First-principles data

VTi$_{3}$C$_{2}$N$_{2}$ (No. 8), ε$_{biax}$ = -3.6% in the (001) plane
functional: PBEsol
longest V bond length in the first coordination shell: 2.162 angstrom
lattice strain Δd/d$_{0}$ of the (001) planes: 2.170 %

VRb$_{2}$PAs (No. 71)
functional: PBEsol
longest V bond length in the first coordination shell: 2.442 angstrom

beta-V$_{2}$Mn$_{2}$O$_{7}$, uniaxially strained by -2.4% along [010]
functional: PBE
longest V bond length in the first coordination shell: 1.803 angstrom
⟨ε$_{⊥}$⟩: 0.821 %

NbVO$_{4}$ (No. 65), P = 8 GPa
functional: PBEsol
longest V bond length in the first coordination shell: 1.941 angstrom
ΔV/V$_{0}$: -3.193 %